Compound, Symmetry, Theory, Remark, Result
Ca2LaNbO6, "C2/m, monoclinic", SevenNet-l3i5+D3(BJ) (machine-learned potential), -, formation energy from the elements -3.05 eV per atom
CaSc2O4, Cmcm, DFT (PBEsol), without LO-TO splitting, maximum zone-center phonon frequency (no LO-TO splitting) 668 cm⁻¹